{"formula": "LiRhSe₂", "sg": "P3̄m1", "xc": "MGGAC", "median energy of the optical transitions [eV]": 3.064}
{"formula": "Mg₄Se₃O", "sg": "Pm3̄m", "xc": "vdW-DF2", "median energy of the optical transitions [eV]": 5.835}
{"formula": "TiZrS₄", "sg": "C2/c", "xc": "r2SCAN+D3(BJ)", "median energy of the optical transitions [eV]": 2.983}
{"formula": "Mg2Sn3GeO6", "sg": "Cm", "xc": "r2SCANh", "median energy of the optical transitions [eV]": 6.056}